Computed values

HSE06 on r²SCAN geometries run on amorphous ternary oxide containing gallium and zinc in a mole ratio of 1 to 1, 36 Zn atoms, pristine, quenched model 5 (remark: such values missed their lab check; a learned potential made the glass) finished: site-averaged absolute value of C_Q for ⁶⁷Zn (all Zn sites) = 24.0 MHz, magnitude of the ⁶⁷Zn quadrupole coupling constant C_Q averaged over the 3 atoms with 3 O nearest neighbors = 48.1 MHz, magnitude of the ⁶⁷Zn quadrupole coupling constant C_Q averaged over the 26 atoms with 4 O nearest neighbors = 21.5 MHz, magnitude of the ⁶⁷Zn quadrupole coupling constant C_Q averaged over the 6 atoms with 5 O nearest neighbors = 21.8 MHz
r²SCAN run on amorphous ternary oxide containing indium and zinc in a mole ratio of 1 to 3, 54 Zn atoms, pristine, quenched model 5 (remark: such values missed their lab check; a learned potential made the glass) finished: site-averaged absolute value of C_Q for ⁶⁷Zn (all Zn sites) = 20.5 MHz, magnitude of the ⁶⁷Zn quadrupole coupling constant C_Q averaged over the 49 atoms with 4 O nearest neighbors = 21.2 MHz, magnitude of the ⁶⁷Zn quadrupole coupling constant C_Q averaged over the 4 atoms with 5 O nearest neighbors = 13.5 MHz
HSE06 on r²SCAN geometries run on amorphous In-Ga-Zn-O (In:Ga:Zn = 3:1:1), no defects (remark: such values missed their lab check; a learned potential made the glass) finished: maximum mean magnitude of the ⁶⁷Zn nuclear quadrupole coupling constant C_Q over 8 quenched samples = 25.8 MHz, 1σ quench-to-quench scatter of the mean absolute C_Q of ⁶⁷Zn (8 quenched samples) = 2.1 MHz, gallium-71 mean absolute C_Q (average of 8 quenched samples) = 17.5 MHz, gallium-71 mean absolute C_Q (min of 8 quenched samples) = 16.0 MHz, mean size of the quadrupole coupling C_Q of ⁷¹Ga, highest of 8 quenched samples = 20.7 MHz, 1σ spread in mean magnitude of C_Q for ⁷¹Ga between 8 independently quenched samples = 1.6 MHz
HSE06 on r²SCAN geometries run on amorphous In-Ga-Zn-O (In:Ga:Zn = 1:1:2), no defects (remark: such values missed their lab check; a learned potential made the glass) finished: maximum mean magnitude of the ⁶⁷Zn nuclear quadrupole coupling constant C_Q over 8 quenched samples = 25.3 MHz, 1σ quench-to-quench scatter of the mean absolute C_Q of ⁶⁷Zn (8 quenched samples) = 1.4 MHz, gallium-71 mean absolute C_Q (average of 8 quenched samples) = 16.0 MHz, gallium-71 mean absolute C_Q (min of 8 quenched samples) = 14.0 MHz, mean size of the quadrupole coupling C_Q of ⁷¹Ga, highest of 8 quenched samples = 17.6 MHz, 1σ spread in mean magnitude of C_Q for ⁷¹Ga between 8 independently quenched samples = 1.3 MHz